1. elementary step CCO* → CO* + C* on RuAl(110) with mixed Al/Ru termination: RPBE//rev-vdW-DF2 (remark: not checked against measurements) reaction energy relative to isolated adsorbed species, without coadsorbate interactions -1.11 eV
2. CH₃CH₂I* → C₂H₅* + I* on Ir(111) precovered with 11.6 F/nm², cell cross-section 1.03 nm^2: rev-vdW-DF2 (remark: not checked against measurements) reaction energy relative to isolated adsorbed species, without coadsorbate interactions -1.22 eV
3. unpassivated W(110) surface, reaction Me* + H* → CH4 (ligand's removal by adsorbed hydrogen; following CH4 → Me* + H*), periodic surface cell, 1.13 nm²: r2SCAN+rVV10 (remark: not checked against measurements) reaction energy including product desorption 1.27 eV, ΔEr to the adsorbed product state, prior to desorption 1.11 eV, desorption energy of the gas-phase product 0.15 eV
4. fluorine-passivated Si(100)-2×1 surface with one fluorine atom on each dimer atom, etch step F(g) → F (on the site's own Si), with the surface's Si-Si parted (the first reaction of F• near the Si-Si dimer bond of (*Si)2(*SiF)SiF; biaxially strained by -2%), supercell cross-section 1.14 nm²: r2SCAN+rVV10 (remark: not checked against measurements) ΔE (separated reactants → product) -3.73 eV
5. HCOOH* → HCOO* + H* on acac-precovered Ru(0001) (2.5 acac/nm²), 1.59 nm² cell, acac: acetylacetonate: RPBE//rev-vdW-DF2 (remark: not checked against measurements) reaction energy relative to isolated adsorbed species, without coadsorbate interactions -1.42 eV
6. reaction cyclo[CH(Si)CHCHCHCH]* → (Cp)* + Si* on Co/Si-terminated CoSi2(110): r2SCAN+rVV10//rev-vdW-DF2 (remark: not checked against measurements) reaction energy relative to isolated adsorbed species, without coadsorbate interactions -0.11 eV
7. α-cristobalite SiO2(101) with 4.9 single silanols per nm², etch step (*O)3Si(OH) + HF(g) + NH3(g) → (*O)2SiF(OH) + *OH + NH3(g) (HF breaking the Si-O back bond, with NH3 as the proton's relay), 1.63 nm² cell: rev-vdW-DF2//r2SCAN+rVV10 (remark: not checked against measurements) reaction energy from the separated reactants to the separated products 0.10 eV, energy of the separated products relative to the separated reactants, at the most favourable site found -0.42 eV
8. the reaction CH3C(O)2CHC(CH)O* → CH3C(O)2CHC(C)O* + H* on Rh(100): optB88-vdW//rev-vdW-DF2 (remark: not checked against measurements) reaction energy relative to isolated adsorbed species, without coadsorbate interactions 0.04 eV
9. (110) facet of MgF₂, ligand transfer F* + SnCl4 → Cl* + SnFCl3, which hands Cl to a top Mg atom (originally bonded to 5 F), 1.58 nm^2 surface supercell: ωB97M-V//r2SCAN+rVV10 (remark: not checked against measurements; the product has a lower form) reaction energy from the separated reactants to the separated products 1.48 eV, desorption energy of the volatile product 2.39 eV
10. La₂Si₂O₇ in non-crystalline form, reaction Si-O + NH3 → Si-NH2 + H-O of one molecule with one Si-O bond, local environment of one typical 1.61 Å bond: 4 O around the attacked Si, 1 Si and 2 La around the leaving O, whose remaining bonds make 95° and 139° with that bond: rev-vdW-DF2 on r2SCAN+rVV10 geometries (remark: the same calculation in r2SCAN+rVV10 missed its lab check on reaction energies; a learned potential made the glass; other bonds change too; the search is unsure in glasses with a metal; the attacked bond doesn't fully break) reaction energy relative to the gas-phase molecule and the pristine glass (negative = exothermic) 0.86 eV
11. Si₀.₅Ge₀.₅(100)-(2×1) surface, each dimer atom capped by one F, etch step (*Ge)GeF3 + *Ge-F → *Ge + *Ge + GeF4(g) (GeF4 leaving, with a neighbour's F; once the site has reacted with 2 F2), 1.22 nm^2 surface supercell: rev-vdW-DF2//r2SCAN+rVV10 (remark: r2SCAN+rVV10 missed its lab check on desorption; one random arrangement of the alloy) net reaction energy after product desorption 1.22 eV, desorption energy of the volatile product 0.37 eV
12. amorphous TiSi2O6, reaction Si-O + NH3 → Si-NH2 + H-O of one molecule with one Si-O bond, at one 1.64 Å bond picked for a low transition state, with the attacked Si bonded to 4 O, and the leaving O to 1 Si and 1 Ti at an angle of 140° to the bond: rev-vdW-DF2 on r2SCAN+rVV10 geometries (remark: the same calculation in r2SCAN+rVV10 missed its lab check on reaction energies; a learned potential made the glass; the search is unsure in glasses with a metal) reaction energy relative to the gas-phase molecule and the pristine glass (negative = exothermic) -0.56 eV
13. otherwise H-covered diamond(111) surface, reaction Br* + H* → HBr(g) (recombinative desorption) at two neighbouring top atoms (C-Br and C-H), slab area 0.88 nm² per cell: r2SCAN+rVV10 (remark: not checked against measurements; a structure isn't fully relaxed) ΔE_rxn (to separated products) 3.58 eV
14. reaction SiH₃Cl* → SiH₃* + Cl* on Si-terminated Mo₃Si(110) precovered with 3.7 N(CH₃)₂ per nm², cell cross-section 1.35 nm^2: rev-vdW-DF2 (remark: not checked against measurements; an adsorbed state may be short-lived; the layer rearranges into a higher form than its reference, and a lower one may exist; the search may have missed a lower arrangement of the layer) reaction energy relative to isolated adsorbed species, without coadsorbate interactions 0.26 eV
15. the reaction SiBr2Cl2* → SiBrCl2* + Br* on Si-terminated HfSi(210) (axes b < c < a): optB88-vdW//rev-vdW-DF2 (remark: not checked against measurements) reaction energy relative to isolated adsorbed species, without coadsorbate interactions -2.34 eV
16. the reaction cyclo[CH(SiH)CHCHCHCH]* → (Cp)* + SiH* on Si/Ti-terminated C54-TiSi2(131) (axes a < b < c): RPBE//rev-vdW-DF2 (remark: not checked against measurements) reaction energy relative to isolated adsorbed species, without coadsorbate interactions -0.94 eV
17. the reaction H2O* + O* → 2 OH* on Si-terminated NbSi2(10-12) precovered with 13.7 O per nm², 1.53 nm² cell: optB88-vdW//rev-vdW-DF2 (remark: not checked against measurements; the surface itself rearranges; the layer rearranges into a lower form than its reference; the layer rearranges into a higher form than its reference, and a lower one may exist; the layer has a lower arrangement that the search missed; may include a further rebuilding of the surface) reaction energy relative to isolated adsorbed species, without coadsorbate interactions -2.98 eV
18. CH₃C(O)₂CHC(CH₃)O(ads) → CH₃C(CH)O(ads) + CH₃C(O)O(ads) on Pt(111): RPBE//rev-vdW-DF2 (remark: not checked against measurements) reaction energy relative to isolated adsorbed species, without coadsorbate interactions -1.78 eV
19. SiI₃CH₃(ads) → CH₃(ads) + SiI₃(ads) on ZrSi₂(021) (Si termination, axis order c < a < b): r2SCAN+rVV10//rev-vdW-DF2 (remark: not checked against measurements) reaction energy relative to isolated adsorbed species, without coadsorbate interactions -1.31 eV
20. reaction CH3* → CH2* + H* on Si-terminated tetragonal WSi2(112) precovered with 4.8 CH3 per nm², cell cross-section 1.24 nm^2: optB88-vdW//rev-vdW-DF2 (remark: not checked against measurements) reaction energy relative to isolated adsorbed species, without coadsorbate interactions -0.21 eV
21. cleavage of adsorbed cyclo[CH(SiI₂)CHCHCHCH] into adsorbed cyclopentadienyl and adsorbed SiI₂ on the mixed Si/Ti-terminated Ti₅Si₃(0001) surface: optB88-vdW//rev-vdW-DF2 (remark: not checked against measurements; the surface itself rearranges; the program warned about an electronic state) reaction energy relative to isolated adsorbed species, without coadsorbate interactions -1.48 eV
22. the reaction Al(C2H5)2(dmap)* → Al(C2H5)2* + dmap* on Al/Cu-terminated θ-CuAl2(101), dmap: 1-dimethylamino-2-propoxide: RPBE//rev-vdW-DF2 (remark: this method puts whole depositions too far uphill) reaction energy relative to isolated adsorbed species, without coadsorbate interactions 0.07 eV
23. surface decomposition of CH₃CCHC* to CH₂CCHC* + H* on the Al termination of Ni₂Al₃(10-11): rev-vdW-DF2 (remark: not checked against measurements) reaction energy relative to isolated adsorbed species, without coadsorbate interactions 0.18 eV
24. amorphous SrTiO3, reaction Sr-O + H2 → Sr-H + H-O of one molecule with one Sr-O bond, at one 2.55 Å bond picked for a low transition state, with the attacked Sr bonded to 8 O, and the leaving O to 2 Ti and 2 Sr at angles of 99°, 118° and 155° to the bond: PBE0-D3(BJ) on r2SCAN+rVV10 geometries (remark: the same calculation in r2SCAN+rVV10 missed its lab check on reaction energies; a learned potential made the glass; other bonds change too; the search is unsure in glasses with a metal; reducing the cations instead may be far more favourable; the attacked bond doesn't fully break) reaction energy relative to the gas-phase molecule and the pristine glass (negative = exothermic) 0.04 eV